First-principles data

scalar-relativistic LDA predicts that a neutral He atom interacting with a neutral Ba atom in vacuum (lowest electronic state found, relative to the separate atoms) (remark: not checked against measurements) has an interaction energy at a separation of 0.8 Å of 68.75 eV, an interaction energy at a separation of 0.9 Å of 45.82 eV, an interaction energy at a separation of 1 Å of 31.50 eV, an interaction energy at a separation of 1.1 Å of 22.17 eV, an interaction energy at a separation of 1.2 Å of 15.80 eV and an interaction energy at a separation of 1.3 Å of 11.30 eV. RPBE//rev-vdW-DF2 gives the reaction Ir(acac)3* → Ir(CH3C(O)CC(CH3)O)(acac)2* + H* on Ir(111) precovered with 23.6 B per nm² (1.61 nm² cell, acac: acetylacetonate) (remark: the surface itself rearranges; the layer rearranges into a higher form than its reference, and a lower one may exist; the search may have missed a lower arrangement of the layer) an Ea,rev (from separately adsorbed products) of 2.53 eV. HSE06 ΔSCF on r2SCAN+rVV10 geometries gives a Cl atom (in C2H6ClSi; bonded to Si; accepting an H bond from O) of the adsorbed product of the step O-H* + SiMe3Cl → O-SiMe2Cl* + CH4 on amorphous SiO2 surface with OH at an areal density of 4.1 nm⁻² (coverage 0.69 per nm²) (remark: not checked against measurements; one small patch, and a learned potential made the glass; the surface is metastable, as it has a lower form; the product may have lower forms) a Cl 2p3/2 core-electron binding energy (CEBE) shift referenced to Cl attached to Si in an isolated Si(CH3)3Cl molecule of 0.34 eV. ωB97M-V//ωB97X-D3(BJ) predicts that gaseous MnF2⁻ (anion of: manganese difluoride) has a multiplicity of the electronic ground state of 5. DFT-r2SCAN gives F-43m InAs containing 2.8×10²⁰ cm⁻³ of Ge_In defects (1.56% of In sites) (periodic array of neutral dopants, at the undoped r2SCAN+rVV10 lattice, no spin-orbit coupling) (remark: not checked against measurements) a computed host Eg without dopants of 0.134 eV. DFT-HSE06 predicts that O vacancy with added F near the amorphous Al2O3/amorphous InGaZnO4 interface (2.0 Å into the amorphous Al2O3 from interface 2) (remark: one site in one model; a lower structure may be missing; not checked against measurements) has a binding energy with respect to atomic F (positive = exothermic binding) at EF = EV of amorphous InGaZnO4 of 2.59 eV, an energy gain on capture of a free F atom (positive if bound), Fermi level at the centre of the a-InGaZnO4 gap of 3.91 eV and a detachment energy of fluorine as a free atom when the Fermi level lies at the conduction band edge of amorphous InGaZnO4 of 5.22 eV. LAK on r2SCAN geometries predicts that an O atom (bonded to 1 In and 2 Ga; to 1 In, 2 Ga and 1 Zn without the defect; 3.01 Å from the defect) at an O vacancy (charge 0; the missing O was bonded to 1 In, 1 Ga and 2 Zn; nearest metals In at 1.5 Å, Ga at 1.8 Å, Zn at 2.2 Å, Zn at 2.7 Å and Ga at 3.5 Å) in amorphous InGaZnO4 cooled from the melt at 3 K/ps (remark: such values missed their lab check; a learned potential made the glass; includes a lasting rearrangement of the glass) has an oxygen-17 quadrupolar coupling C_Q of -3.21 MHz. HSE06 + Boltzmann transport with a constant mean free path predicts that LaNi2Ge2 (I4/mmm) (r2SCAN structure) (remark: the same calculation in r2SCAN missed its lab check) has a 295 K Hall concentration (unsigned, from the mean Hall coefficient) of 5.74 ×10²² cm⁻³ and a μH/λ at 295 K (mean free path λ in nm) of 0.936 cm²/(V s). ωB97X-D3(BJ) predicts that the activated complex in the gas-phase reaction between HfCl4 and SiH(NH2)3 yielding HfHCl3 and SiCl(NH2)3 (singlet path; second reactant: a molecular model of a hydride on nitride; surface modeled: silicon nitride) (remark: another of the model's groups binds in the highest saddle, which may lie too low) has an interatomic distance R(Hf-Cl) of the cleaving bond of 2.73 Å, a MBO(Hf–Cl) for the breaking bond of 0.33, an interatomic distance R(Si-H) of the cleaving bond of 2.05 Å, a MBO(Si–H) for the breaking bond of 0.22, a r(Hf–H) for the bond being formed of 1.90 Å and a Mayer bond index for the forming Hf-H bond of 0.70. r2SCAN+rVV10 gives lanthanum-doped wurtzite AlN (8.33% of cation sites) ((0001) film at -1% biaxial strain, one quasi-random Al44La4N48 cell, lowest unconstrained path found for polarization reversal in 48 formula units) an average volume per cation in the transition-state structure of 22.51 Å3, a c/a ratio at the transition state of 1.667 and a computed VBM–CBM gap (at the transition state) of 3.25 eV. ωB97M-V/SMD//B3LYP-D4 with 12 explicit outer waters gives the loss of H⁺ from [Au(OH)2(H2O)2]⁺ to give [Au(OH)3(H2O)] in water (remark: this method missed its lab check; the method's mean absolute error on like measurements is 1.6 log units) a pKa (25 °C) of 2.3 and a ΔG°_rxn(25 °C) of 12.9 kJ mol⁻¹. scalar-relativistic ωB97M-V gives a neutral Co atom interacting with a neutral I atom in vacuum (lowest electronic state found, head-on collision, by centre-of-mass energy) (remark: not checked against measurements) a r_min(E = 1000 eV) of 0.624 Å and a r_min(E = 3000 eV) of 0.4495 Å. transition-state theory on RPBE with r2SCAN+rVV10's prefactor predicts that a single Mo adatom on Mo(110) with Pd in a quarter of its top layer (remark: not checked against measurements; the added element's arrangement is assumed) has an adatom hop rate per path along the easy diffusion direction at 25 °C of 1.8e-08 s⁻¹, an adatom hop rate per path along the easy diffusion direction at 100 °C of 0.00021 s⁻¹, an adatom hop rate per path along the easy diffusion direction at 250 °C of 9.5 s⁻¹ and an adatom hop rate per path along the easy diffusion direction at 400 °C of 3600 s⁻¹. DFT-HSE06 predicts that the complex formed by an interstitial Fe atom and an interstitial H atom in Si (charge +1, spin 1, about Cs symmetry, nucleus: Si with 4 Si at 2.34 to 2.53 Å and 1 Fe at 2.35 Å, 2.35 Å from the atom with the most spin) has a net unpaired spin inside the atomic Voronoi polyhedron of -0.041 electrons, an atomic s spin population ρs (PAW sphere) of -0.008 electrons, a local p-channel spin population (PAW-sphere projection) of -0.015 electrons and an atomic d spin population ρd (PAW sphere) of -0.002 electrons. LAK ΔSCF on r2SCAN geometries gives an O atom (neighbours Ga at 1.97 Å (which has 4 O), Ga at 2.00 Å (5 O), Ga at 2.03 Å (5 O), Ga at 2.24 Å (5 O)) in amorphous Ga2O3 (defect-free, quenched sample 2) (remark: not checked against measurements; a learned potential made the glass) an O 1s core-level binding energy shift relative to the O average in the defect-free film of 0.35 eV. rev-vdW-DF2 predicts that SiH3SiH2 adsorbed on the Rh(111) surface precovered with 4.0 × 10^14 Cl atoms/cm² (1.01 nm² cell) (remark: a bond is so stretched that an adsorbate may be little more than its pieces; an adsorbed state may be short-lived) has a shortest adsorbate-to-substrate Si–Rh bond distance of 2.28 Å, a shortest adsorbate-to-substrate H–Rh bond distance of 1.62 Å, a longest Si-H bond length in the adsorbate of 1.78 Å and a d(Si–Si) in the adsorbate of 2.92 Å. PBE0-D3(BJ)//ωB97X-D3(BJ) predicts that Cl⁺ fragment ion production via e⁻ + InCl2(OCH2CF3) → InCl(OCH2CF3) + Cl⁺ + 2e⁻ in the gas phase (remark: not checked against measurements) has a thermochemical onset at 0 K of 16.64 eV. PBEsol (partly with r2SCAN force constants) + T-matrix and Boltzmann transport predicts that Ge-site C in zinc-blende GeSi (ordered model, neutral, 1e20 defects/cm³, 300 K, relaxation-time approximation) (remark: the same calculation in r2SCAN missed its lab check; the real, disordered material conducts heat much less well) has a frequency up to which the spectral thermal conductivity integrates to 50% of κ_lat of 1.6 THz and a phonon MFP Λ at κ_cum/κL = 50% of 970 nm. harmonic transition-state theory on RPBE//rev-vdW-DF2 predicts that *CH3CHOH → *CH3CHO + *H over Ru(0001) has a log10(kf/s⁻¹) at 200 °C of 7.3, a log10(kf/s⁻¹) at 300 °C of 8.4, a log10(kf/s⁻¹) at 400 °C of 9.1 and a common logarithm of the rate constant of the back reaction in s⁻¹ per site, at 300 °C and unit coverages of 3.6. PBEsol on HSE06 geometries predicts that the complex formed by the O self-interstitial and the O self-interstitial in monoclinic HfO2 (charge -1, spin 1/2, about C1 symmetry, nucleus: O with 3 Hf at 2.03 to 2.11 Å and 1 O at 2.27 Å, 2.27 Å from the atom with the most spin) (remark: this charge is never the stable one) has a ¹⁷O isotropic hyperfine coupling constant of -2.00 MHz, an A_dip(¹⁷O) (A∥ = A_iso + 2A_dip) of -6.59 MHz, an electric quadrupole interaction constant eQV_zz/h of O-17 of 1.70 MHz and a net unpaired spin inside the atomic Voronoi polyhedron of 0.038 electrons. DFT-PBEsol gives an individual Ir atom on an uncovered TiN(100) substrate (unreacted with the surface) (remark: the same calculation in r2SCAN+rVV10 missed its lab check) a −E_ads, relative to the free atom (positive for stable adsorption) of 5.30 eV. r2SCAN + Boltzmann transport with a constant mean free path gives Ni2Si2Zr (I4/mmm) (r2SCAN structure) (remark: not checked against measurements) a [ρ(B) − ρ(0)]/ρ(0) (orbital, B ⊥ J, mean of three axes, Bλ = 100 T nm) of 0.72 %, a [ρ(B) − ρ(0)]/ρ(0) (orbital, B ⊥ J, mean of three axes, Bλ = 1000 T nm) of 24 %, an orbital contribution to the longitudinal magnetoresistance at Bλ = 100 T nm, averaged over x, y and z of 0.36 % and an orbital contribution to the longitudinal magnetoresistance at Bλ = 1000 T nm, averaged over x, y and z of 16 %. DFT-HSE06 predicts that interstitial oxygen in amorphous indium gallium zinc oxide (In:Ga:Zn = 1:3:6) (at a site where it rests at charge 0 as a peroxide ion, with O bonded to Ga at 1.88 Å, Zn at 2.04 Å, and O bonded to Ga at 1.99 Å, Zn at 2.00 Å, Fermi level at the conduction band minimum, against ½O2) (remark: a learned potential made the glass; not checked against measurements, and a related check on crystals missed; a single hole may be bound too weakly; one site in one model; a lower form of another sort isn't counted) has a defect formation energy, q = -1 of 0.76 eV. rev-vdW-DF2 gives the band of the bend of NH bonded to Al and Si (mixed with the Al-N stretch of NH bonded to Al and Si; symmetric Si-C stretch of CH3 bonded to Si; the lower in wavenumber of 2 such; one mode per cell) at the reacting site after the step N-H* + SiMe3(NMe2) → N-SiMe3* + HNMe2 on (10-10) face of AlN whose topmost Al atoms each carry one NH2 and whose topmost N atoms each carry one H (0.9 nm² cell) (remark: the product may have lower forms; less sure, as it couples to atoms that were held) a harm. freq. of 537 cm^-1.